First-principles data

HSE06 (relaxed in HSE06) predicts that an O vacancy in amorphous In-Ga-Zn oxide (In:Ga:Zn = 3:2:1) (174-atom sample no. 4) (remark: a learned potential made the glass; not checked against measurements; corrected for the glass's own relaxation; a lower path may be missing) has a long-range diffusion barrier relative to the most stable site, q = +2 of 1.61 eV.
HISS gives amorphous indium gallium oxide (In:Ga = 1:1 in atomic ratio) with interstitial hydrogen (realization no. 4 of the 180-atom cell) (remark: a learned potential made the glass; the activation energy is too high, to judge by measurements) a long-range diffusion barrier relative to the most stable site, q = +1 of 1.59 eV.
DD-PBE0 gives oxygen vacancy, amorphous InGaZnO4, 3 K/ps cooling (realization no. 6 of the 168-atom cell) (remark: a learned potential made the glass; not checked against measurements) a long-range diffusion barrier relative to the most stable site, q = +2 of 1.54 eV.
DD-PBE0 gives an O vacancy in amorphous In-Ga-Zn oxide (In:Ga:Zn = 1:1:2) (162-atom sample no. 6) (remark: a learned potential made the glass; not checked against measurements) a long-range diffusion barrier relative to the most stable site, q = +2 of 1.19 eV.
DD-PBE0 predicts that amorphous indium gallium oxide (In:Ga = 1:5 in atomic ratio) with interstitial hydrogen (realization no. 7 of the 180-atom cell) (remark: a learned potential made the glass; the activation energy is too high, to judge by measurements) has a long-range diffusion barrier relative to the most stable site, q = +1 of 1.44 eV.
HSE06 (relaxed in HSE06) predicts that missing oxygen atom in amorphous In-Ga-Zn oxide with In, Ga and Zn in the atomic ratio 1:2:1 (realization no. 4 of the 171-atom cell) (remark: a learned potential made the glass; not checked against measurements; corrected for the glass's own relaxation) has a long-range diffusion barrier relative to the most stable site, q = +2 of 1.86 eV.
HSE06 (relaxed in HSE06) predicts that amorphous gallium zinc oxide (Ga:Zn = 1:1 in atomic ratio) with interstitial hydrogen (realization no. 2 of the 162-atom cell) (remark: a learned potential made the glass; the activation energy is too high, to judge by measurements) has a long-range diffusion barrier relative to the most stable site, q = +1 of 1.31 eV.
r2SCAN meta-GGA predicts that missing oxygen atom in amorphous In-Ga-Zn oxide with In, Ga and Zn in the atomic ratio 1:4:1 (sample-averaged) (remark: a learned potential made the glass; not checked against measurements) has a long-range diffusion barrier relative to the most stable site, q = +2 of 1.43 eV.